GaInN3Sc (P3m1), [1-100] axis strained by +2.25%, remaining dimensions unchanged by DFT-PBE → E_strained − E_unstrained 4.851 meV atom⁻¹, uniaxial stress (tension positive) 5.003 GPa